[TASK on r²SCAN+rVV10 geometries] 2H-stacked WS₂ (P63/mmc) in which tantalum substitutes for 3.12% of the tungsten atoms (impurity density 5.7×10²⁰ cm⁻³), layered bulk, neutral dopants in a periodic supercell, undoped r2SCAN+rVV10 lattice parameters, without SOC (remark: not checked against measurements): energy of the conduction valley at 0.25 of the way from K to H relative to the band edge (undoped host) = 0.022 eV, change on doping in the energy of the conduction valley at 0.25 of the way from K to H relative to the band edge = 0.020 eV
[LAK on r²SCAN+rVV10 geometries] 2H-WS2 (P63/mmc) with Br on 2.08% of the S sites (7.7×10²⁰ cm⁻³), bulk layered crystal, periodic array of neutral dopants, at the undoped r2SCAN+rVV10 lattice, no spin-orbit coupling (remark: not checked against measurements; its carriers are neither clearly free nor bound): energy of the conduction valley at 0.25 of the way from K to H relative to the band edge (undoped host) = 0.163 eV, change on doping in the energy of the conduction valley at 0.25 of the way from K to H relative to the band edge = 0.102 eV
[LAK on r²SCAN+rVV10 geometries] 2H-stacked MoSe₂ (P63/mmc) in which nitrogen substitutes for 1.56% of the selenium atoms (impurity density 5.0×10²⁰ cm⁻³), layered bulk, neutral dopants in a periodic supercell, undoped r2SCAN+rVV10 lattice parameters, without SOC (remark: not checked against measurements; its carriers are neither clearly free nor bound): energy of the conduction valley at 0.25 of the way from K to H relative to the band edge (undoped host) = 0.172 eV, change on doping in the energy of the conduction valley at 0.25 of the way from K to H relative to the band edge = -0.082 eV, depth of the valence valley at K below the valence band edge (undoped host) = 0.313 eV
[HSE06 on r²SCAN+rVV10 geometries] 2H-stacked WS₂ (P63/mmc) in which tantalum substitutes for 4.17% of the tungsten atoms (impurity density 7.7×10²⁰ cm⁻³), layered bulk, neutral dopants in a periodic supercell, undoped r2SCAN+rVV10 lattice parameters, without SOC (remark: not checked against measurements): energy of the conduction valley at 0.25 of the way from K to H relative to the band edge (undoped host) = 0.122 eV, change on doping in the energy of the conduction valley at 0.25 of the way from K to H relative to the band edge = 0.021 eV
[HSE06 on r²SCAN+rVV10 geometries] 2H-stacked WS₂ (P63/mmc) in which arsenic substitutes for 2.08% of the sulfur atoms (impurity density 7.7×10²⁰ cm⁻³), layered bulk, neutral dopants in a periodic supercell, undoped r2SCAN+rVV10 lattice parameters, without SOC (remark: not checked against measurements): energy of the conduction valley at 0.25 of the way from K to H relative to the band edge (undoped host) = 0.122 eV, change on doping in the energy of the conduction valley at 0.25 of the way from K to H relative to the band edge = 0.010 eV